First-principles data

| Crystal | Space group | Method | Remark | ΔHf [eV atom⁻¹] |
|---|---|---|---|---|
| Zr3C2P | P63/mmc | r2SCAN | - | -1.22 |
| Ga6 La1 | P4/mmm, No. 123 | optPBE-vdW | - | -0.35 |
| Ta2Ti2Ru | I4/mmm | r2SCAN | - | -0.19 |
| K1 Nb1 S3 | Amm2, No. 38 | HSE06 | doubtful: it includes the strain energy of another functional's geometry | -1.07 |
| LuIn3O4F4 | P1 | LDA | doubtful: it includes the strain energy of another functional's geometry | -2.74 |
| TaAlSi | P3212 | r2SCAN | - | -0.35 |
| ZnTaN2 | P4/mmm | RPA@r²SCAN | - | -0.56 |
| Si1 Sn9 | R3m, No. 160 | PBEsol | - | 0.05 |